Computed values

According to r2SCAN, Bi-substituted SnO2 (P42/mnm, Sn-site dopant fraction x = 6.25%, N_Bi = 1.7×10²¹ cm⁻³) (neutral dopants in a periodic supercell, undoped r2SCAN lattice parameters, without SOC) (remark: not checked against measurements; its carriers are neither clearly free nor bound) has a computed mean energy of the majority-spin Bi s level in the gap (above the valence band edge) of 1.47 eV, a computed bottom of the majority-spin Bi s level in the gap (above the valence band edge) of 1.13 eV, a computed top of the majority-spin Bi s level in the gap (above the valence band edge) of 1.61 eV, a filling of the majority-spin Bi s level in the gap of 88 % and a share on Bi of the majority-spin Bi s level in the gap of 31 %.
At the HSE06 on r2SCAN geometries level, Bi-substituted SnO2 (P42/mnm, Sn-site dopant fraction x = 4.17%, N_Bi = 1.1×10²¹ cm⁻³) (neutral dopants in a periodic supercell, undoped r2SCAN lattice parameters, without SOC) (remark: not checked against measurements) shows a computed mean energy of the majority-spin Bi s level in the gap (above the valence band edge) of 1.84 eV, a computed bottom of the majority-spin Bi s level in the gap (above the valence band edge) of 1.71 eV, a computed top of the majority-spin Bi s level in the gap (above the valence band edge) of 1.93 eV, a filling of the majority-spin Bi s level in the gap of 100 % and a share on Bi of the majority-spin Bi s level in the gap of 33 %.
At the LAK on r2SCAN geometries level, P63mc 4H-SiC with 1.56% substitution of Si by Bi (7.6×10²⁰ cm⁻³) (periodically repeated neutral dopants, k site coordinated by 4 C, r2SCAN lattice constants of the pristine host, site symmetry 3m, no SOC) (remark: not checked against measurements; another form is close in energy, and other methods may prefer it) shows a computed mean energy of the majority-spin Bi s level in the gap (above the valence band edge) of 2.78 eV, a computed bottom of the majority-spin Bi s level in the gap (above the valence band edge) of 2.42 eV, a computed top of the majority-spin Bi s level in the gap (above the valence band edge) of 2.97 eV, a filling of the majority-spin Bi s level in the gap of 76 % and a share on Bi of the majority-spin Bi s level in the gap of 31 %.